Compound & Symmetry & Case & Method & Result \\
\hline
LaAlO3 & P-1 & - & r2SCAN & electron density of states mass 0.89 m_e; effective density of conduction states at 300 K 2.1e+19 per cm³; distance to the next conduction band 0.23 eV; hole mass 7.2 m_e; hole density of states mass 8.8 m_e; effective density of valence states at 300 K 6.6e+20 per cm³ \\
Li2IrCuH6 & P-3m1 & 193Ir Mössbauer spectrum & r2SCAN & isomer shift against Ir metal (Ir) 0.42 mm/s \\
lanthanum ruthenium aluminum germanide (La3RuAl3Ge2) & P-62m & - & r2SCAN & plasma frequency 2.47 eV; rms Fermi velocity 3.35 ×10⁵ m/s; resistivity times mean free path 28.7 ×10⁻¹⁶ Ω m²; lowest plasma frequency 2.28 eV; highest plasma frequency 2.81 eV; resistivity times mean free path along best axis 20.1 ×10⁻¹⁶ Ω m² \\
zirconium oxide (Zr2O) & Pnnm & - & r2SCAN & mean interband ε2 from 800 to 2500 nm 27 \\
Cu2AgZn2 & C2/m & - & r2SCAN & mean Bader basin volume (Cu) 12.8 Å³; mean Bader basin volume (Ag) 16.7 Å³; mean Bader basin volume (Zn) 12.6 Å³ \\
Ag2Zn & I4/mmm & - & r2SCAN & elastic constant (C11) 148 GPa; elastic constant (C12) 72.3 GPa; elastic constant (C13) 99.8 GPa; elastic constant (C33) 110 GPa; elastic constant (C44) 53.3 GPa; elastic constant (C66) 19.8 GPa \\
WNiPd4 intermetallic & C2/c & - & r2SCAN & formation energy 0.0 eV per atom \\
Ti2Zn3In3 intermetallic & Pmmm & - & r2SCAN & states at the Fermi level per eV per atom of its element (Ti 3d) 0.99; states at the Fermi level per eV per atom of its element (Zn 3d) 0.008; states at the Fermi level per eV per atom of its element (In 5s) 0.009; states at the Fermi level per eV per atom of its element (In 5p) 0.12 \\
Sr2IrCu3Ga4 intermetallic & P-4m2 & - & r2SCAN & shear modulus 29.9 GPa; Young's modulus 79.2 GPa; Poisson ratio 0.33; density 7.42 g/cm³; hydrostatic bulk modulus 75.1 GPa; universal anisotropy index 1.3 \\
Pt2Ag2Au3 intermetallic & C2/m & - & r2SCAN & absorption of a small sphere in water (400 to 700 nm) 19 μm²/μm³; absorption of a small sphere in water (700 to 1350 nm) 5.0 μm²/μm³ \\
strontium lutetium copper selenide (SrLuCuSe3) & Cmcm & - & r2SCAN & elastic constant (C44) 2.7 GPa; elastic constant (C55) 32.0 GPa; elastic constant (C66) 42.1 GPa \\
La2Ru2GaSn intermetallic & Cm & - & r2SCAN & elastic constant (C11) 101 GPa; elastic constant (C12) 57.4 GPa; elastic constant (C13) 49.0 GPa; elastic constant (C22) 131 GPa; elastic constant (C23) 45.6 GPa; elastic constant (C33) 131 GPa \\
HfPd6Au5 intermetallic & Cmmm & - & r2SCAN & interband ε2 (3 eV) 14; interband ε2 (5 eV) 6.0 \\
YPSe3S & P-1 & - & r2SCAN+rVV10 shifted to the HSE06 gap & refractive index at long wavelengths 2.48; electronic permittivity 6.13; refractive index at 589 nm 2.65; birefringence at long wavelengths 0.171; birefringence at 589 nm 0.208; onset of direct absorption at 1 per μm 2.69 eV \\
magnesium iridium silicide (Mg3Ir3Si8) & F-43m & - & r2SCAN & bulk modulus 139 GPa \\
Mg8PdIn2 intermetallic & Immm & - & r2SCAN & resistivity times mean free path along worst axis 15.7 ×10⁻¹⁶ Ω m² \\